| compound | case | theory | remark | result |
|---|---|---|---|---|
| amorphous form of Ga2O3 | O atom (neighbours Ga at 1.85 Å (which has 4 O), Ga at 1.86 Å (4 O), Ga at 1.91 Å (3 O); 2.91 Å from the defect) at an O vacancy holding one H (charge 0; as H on metal; the missing O was bonded to 3 Ga; nearest metals Ga at 1.8 Å, Ga at 2.0 Å, Ga at 2.2 Å, Ga at 3.2 Å and Ga at 3.3 Å) | HSE06 on r2SCAN geometries | not checked against measurements; a learned potential made the glass; this form is never the stable one in HSE06 | isotropic ¹⁷O hyperfine coupling -99.0 MHz; principal ¹⁷O hyperfine value (smallest in size) -91.0 MHz; principal ¹⁷O hyperfine value (middle in size) -91.0 MHz; principal ¹⁷O hyperfine value (largest in size) -115 MHz |
| wz-AlN with a cation-site B concentration of 8.33% | (0001) film, εxx = εyy = -1%, single SQS cell (Al44B4N48) | r2SCAN+rVV10 | the same calculation in HSE06 missed its lab check | calculated band gap (counting any defect levels) 5.1 eV |